Computed values

Zr3TiAl2 in P-6m2
functional: r²SCAN
total magnetic moment per atom: 0.0 μ_B/atom

AgBSe2 in I-42d
functional: r²SCAN
total magnetic moment per atom: 0.0 μ_B/atom

cubic I6K2Sn
functional: r2SCAN+rVV10
total magnetic moment per atom: 0.0 μ_B/atom

NaFeS2 in I-42d
functional: HSE06
total magnetic moment per atom: 0.0 μ_B/atom

In5Np2Sn in P4/mmm
functional: r²SCAN
total magnetic moment per atom: 0.0 μ_B/atom

Li4MnN5 in P-3
functional: PBE
total magnetic moment per atom: 0.0 μ_B/atom

monoclinic LiO2Y
functional: PBE
total magnetic moment per atom: 0.0 μ_B/atom

K2NiF4-type La2NiO4
functional: PBE+U
total magnetic moment per atom: 0.0 μ_B/atom